Crystal; Symmetry; Functional; Result
Os3H2C8O8S2; C2/c; r²SCAN+rVV10; "O 2p electron count per atom (filled states) 4.4; occupied O 2p band centre relative to the VBM -5.93 eV; S 3p electron count per atom (filled states) 4.5; occupied S 3p band centre relative to the VBM -1.93 eV"
NiSn₂Te₂F₂; P4̄m2, tetragonal; r2SCAN; "Ni 3d electron count per atom (filled states) 8.9; band center ε_3d − E_F of occupied Ni states -1.66 eV; Sn 5s electron count per atom (filled states) 1.9; band center ε_5s − E_F of occupied Sn states -5.92 eV; Sn 5p electron count per atom (filled states) 1.3; band center ε_5p − E_F of occupied Sn states -4.52 eV"